Calculated properties

[HSE06+SOC] ZnO/Zn0.75Cd0.25O heterojunction on In0.3125Ga0.6875N(0001): conduction band step from ZnO to Zn0.75Cd0.25O = -0.479 eV, computed energy gap of ZnO = 2.476 eV, computed energy gap of Zn0.75Cd0.25O = 1.896 eV
[HSE06+SOC] In0.3125Al0.6875As0.8125Sb0.1875/GaSb0.5As0.5 heterojunction on InP(001): conduction band step from In0.3125Al0.6875As0.8125Sb0.1875 to GaSb0.5As0.5 = -0.271 eV, valence band step from GaSb0.5As0.5 to In0.3125Al0.6875As0.8125Sb0.1875 = -0.489 eV, computed energy gap of In0.3125Al0.6875As0.8125Sb0.1875 = 1.501 eV, computed energy gap of GaSb0.5As0.5 = 0.741 eV
[HSE06+SOC] Al0.8125In0.1875As/Ga0.625Al0.375As heterojunction on Al0.8125In0.1875As(001): conduction band step from Al0.8125In0.1875As to Ga0.625Al0.375As = -0.068 eV, valence band step from Ga0.625Al0.375As to Al0.8125In0.1875As = -0.314 eV, computed energy gap of Al0.8125In0.1875As = 1.969 eV, computed energy gap of Ga0.625Al0.375As = 1.588 eV
[a dielectric-dependent hybrid+SOC] K0.5Ag0.5NbO3/La0.5Bi0.5GaO3 on La0.5Bi0.5GaO3(001) (remark: this method failed a lab check: barrier for electrons): conduction band step from K0.5Ag0.5NbO3 to La0.5Bi0.5GaO3 = 1.678 eV
[HSE06+SOC] InAs/AlSb0.8125As0.1875 heterojunction on InAs(110): conduction band step from InAs to AlSb0.8125As0.1875 = 1.319 eV, valence band step from AlSb0.8125As0.1875 to InAs = -0.123 eV, computed energy gap of InAs = 0.300 eV, computed energy gap of AlSb0.8125As0.1875 = 1.496 eV
[HSE06+SOC] InP0.625As0.375/InP heterojunction on InP(110): conduction band step from InP0.625As0.375 to InP = 0.134 eV, valence band step from InP to InP0.625As0.375 = 0.273 eV, computed energy gap of InP0.625As0.375 = 0.977 eV, computed energy gap of InP = 1.384 eV
[HSE06+SOC] InP0.75As0.25/Al0.4375In0.5625As heterojunction on InP(001): conduction band step from InP0.75As0.25 to Al0.4375In0.5625As = 0.264 eV, valence band step from Al0.4375In0.5625As to InP0.75As0.25 = -0.065 eV, computed energy gap of InP0.75As0.25 = 1.094 eV, computed energy gap of Al0.4375In0.5625As = 1.293 eV
[HSE06+SOC] Ga0.875Al0.125P/Ga0.125Al0.875P heterojunction on Ga0.875Al0.125P(001): conduction band step from Ga0.875Al0.125P to Ga0.125Al0.875P = -0.471 eV, valence band step from Ga0.125Al0.875P to Ga0.875Al0.125P = 0.442 eV, computed energy gap of Ga0.875Al0.125P = 2.239 eV, computed energy gap of Ga0.125Al0.875P = 2.210 eV
[HSE06+SOC] InP/In0.4375Al0.3125Ga0.25As heterojunction on InP(001): conduction band step from InP to In0.4375Al0.3125Ga0.25As = 0.019 eV, valence band step from In0.4375Al0.3125Ga0.25As to InP = -0.310 eV, computed energy gap of InP = 1.384 eV, computed energy gap of In0.4375Al0.3125Ga0.25As = 1.094 eV
[HSE06+SOC] Ge0.53125Si0.46875/Si heterojunction on Si(110): conduction band step from Ge0.53125Si0.46875 to Si = -0.115 eV, valence band step from Si to Ge0.53125Si0.46875 = 0.574 eV, computed energy gap of Ge0.53125Si0.46875 = 0.663 eV, computed energy gap of Si = 1.123 eV
[a dielectric-dependent hybrid+SOC] BaZrO3/PbHfO3 heterojunction on BaZrO3(001) (remark: this method failed a lab check: barrier for electrons): conduction band step from BaZrO3 to PbHfO3 = -1.298 eV
[a dielectric-dependent hybrid+SOC] SrGeO3/SrTiO3 on SrTiO3(001) (remark: this method failed a lab check: barrier for electrons): conduction band step from SrGeO3 to SrTiO3 = 1.383 eV
[HSE06+SOC] Ga0.8125Al0.1875Sb/In0.125Ga0.875As0.1875Sb0.8125 heterojunction on GaSb(110): conduction band step from Ga0.8125Al0.1875Sb to In0.125Ga0.875As0.1875Sb0.8125 = -0.454 eV, valence band step from In0.125Ga0.875As0.1875Sb0.8125 to Ga0.8125Al0.1875Sb = -0.016 eV, computed energy gap of Ga0.8125Al0.1875Sb = 0.802 eV, computed energy gap of In0.125Ga0.875As0.1875Sb0.8125 = 0.331 eV
[HSE06+SOC] In0.75Ga0.25As0.1875P0.8125/Zn0.6875Cd0.3125Se0.75Te0.25 heterojunction on InP(110) (remark: this method failed a lab check: barrier for electrons): conduction band step from In0.75Ga0.25As0.1875P0.8125 to Zn0.6875Cd0.3125Se0.75Te0.25 = 0.199 eV
[HSE06+SOC] Al0.375Ga0.625As0.9375Sb0.0625/Hg0.1875Zn0.8125S0.5625Te0.4375 heterojunction on Ge(110) (remark: this method failed a lab check: barrier for electrons): conduction band step from Al0.375Ga0.625As0.9375Sb0.0625 to Hg0.1875Zn0.8125S0.5625Te0.4375 = -0.354 eV
[a dielectric-dependent hybrid+SOC] β-Ga1.75In0.25O3/β-Ga2O3 heterojunction on β-Ga1.75In0.25O3(−201): conduction band step from β-Ga1.75In0.25O3 to β-Ga2O3 = -0.011 eV, computed energy gap of β-Ga1.75In0.25O3 = 4.757 eV, computed energy gap of β-Ga2O3 = 4.803 eV